{"formula": "Ag monomer at an A step (square microfacet) on Au(111)", "xc": "r²SCAN+rVV10", "distance to the nearest Au atom (at the step's foot) [Å]": 2.73, "Bader charge (at the step's foot) [e]": 0.28, "magnitude of its Hirshfeld spin moment (at the step's foot) [μB]": 0.00}